formula & case & method & remark & quadrupole coupling C_Q of ¹⁷O [MHz] & field-gradient asymmetry η \\
\hline
low-density a-InGaZnO4 (ρ = 5.24 g/cm³) & O atom (bonded to 1 Ga and 2 Zn at 1.86 to 1.96 Å), quenched, defect-free, sample ID 3 & r2SCAN & such values missed their lab check; a learned potential made the glass & 4.42 & 0.31 \\